Calculated properties

An isolated sheet of AsP3 (Cm) (3L) was studied in MVS (remark: doubtful), where its EA equals 4.9 eV.

Within HSE06, W substituting for Mo in a sheet of Cu2MoSe4 (1 in 4) is found to have an EA of 4.1 eV.

An isolated sheet of ZrSn2Se6 was studied in HSEsol, where its EA equals 5.7 eV.

the HgGeS(11-20) surface (P3m1) (t_film = 10.7 Å) was studied in GGA-PBEsol, where its EA equals 4.4 eV.

Within r²SCAN, the (110) surface of BaSiF6 (Fm-3m) (15.1 Å film) is found to have an EA of 1.7 eV.

Within GGA-PBEsol, the (10-10) surface of AgAlO2 (P63/mmc) (7.5 Å film) is found to have an EA of 4.1 eV.

Within GGA-PBEsol, a slab model of the (11-20) surface of MgZn3Te4 (≈11 Å thick, Te → Se substitution at the outermost Te sites) is found to have an EA of 3.4 eV.

Within vdW-DF-cx, the (110) surface of Cd2SSe (I-42d) (4.2 Å film) is found to have an EA of 3.7 eV.